* AlN, complex of Zr incorporated on the Al sublattice and interstitial H, charge +1, spin 1/2, about Cs symmetry, nucleus: Al with 4 N at 1.88 to 1.90 Å, 4.06 Å from the atom with the most spin: DD-PBE0 on HSE06 geometries (remark: this charge is never the stable one) quadrupole coupling eQVzz/h of ²⁷Al 3.04 MHz, net spin on the atom (in its Voronoi cell) 0.009 electrons
* α-Al2O3, Re incorporated on the Al sublattice, charge +1, spin 3/2, about C3 symmetry, nucleus: Al with 6 O at 1.82 to 2.01 Å, 2.87 Å from the atom with the most spin, mean of 3 alike: DD-PBE0 on HSE06 geometries quadrupole coupling eQVzz/h of ²⁷Al -2.74 MHz, net spin on the atom (in its Voronoi cell) 0.003 electrons
* HfO2 in Pca21, complex of Al incorporated on the Hf sublattice and interstitial H, charge +1, spin 1/2, about C1 symmetry, nucleus: Al with 5 O at 1.85 to 1.97 Å and 1 H at 2.12 Å, part of the defect, 2.47 Å from the atom with the most spin: HSE (remark: a lower, rearranged state exists; the electron may be partly the host's own) quadrupole coupling eQVzz/h of ²⁷Al 5.51 MHz, field-gradient asymmetry η 0.10, net spin on the atom (in its Voronoi cell) 0.000 electrons, net s spin on the atom (in its PAW sphere) -0.001 electrons, net p spin on the atom (in its PAW sphere) -0.001 electrons
* monoclinic ZrO2, complex of Al incorporated on the Zr sublattice and interstitial H, charge -1, spin 1/2, about C1 symmetry, nucleus: Al with 6 O at 1.88 to 2.10 Å, part of the defect, 4.25 Å from the atom with the most spin: PBEsol on HSE06 geometries (remark: this charge is never the stable one) quadrupole coupling eQVzz/h of ²⁷Al 5.54 MHz, net spin on the atom (in its Voronoi cell) 0.000 electrons
* quartz-type GeO2, complex of Al incorporated on the Ge sublattice and interstitial H, charge +1, spin 1/2, about C1 symmetry, nucleus: Al with 4 O at 1.69 to 1.82 Å, part of the defect, 1.82 Å from the atom with the most spin: r²SCAN on HSE06 geometries (remark: HSE06, which gave the structure, may spread the hole too far) quadrupole coupling eQVzz/h of ²⁷Al -14.4 MHz, net spin on the atom (in its Voronoi cell) -0.015 electrons